Computed values

amorphous InGaZnO4 with one O atom replaced by N, at an O site originally bonded to Ga at 1.89 Å, Zn at 1.95 Å, In at 2.12 Å; r2SCAN (remark: a learned potential made the glass; not checked against measurements, and a related check on crystals missed; the RPA puts such levels lower in energy; one site in one model; includes a lasting rearrangement of the glass); transition level ε(+/−) measured down from the CBM 0.72 eV